Simulation summary

Compound & Symmetry & System & Functional & Electron affinity χ [eV] \\
\hline
TiSiO$_4$(001) slab & P2$_1$, #4 & 4.8 Å thick film & DFT (PBE) & 5.33 \\